Simulation summary

When Sc3Y2N5 [Immm, orthorhombic] is calculated with r²SCAN, the lowest optical phonon at the zone centre (negative if imaginary) is 114.5 cm⁻¹.